First-principles data

With MACE-MPA-0 (machine-learned potential), we obtain for BiIn4As2Sb (P-4m2, No. 115) a V/N of 33.8 Å^3/atom.

Calculations on MnRhP (P-62m) with optB88-vdW yield a N(E) within ~0.2 eV of E_F of 0.450 states/eV per atom, a spin polarization near the Fermi level of -61.77 % and a max. atomic spin moment m_s of 3.137 μ_B.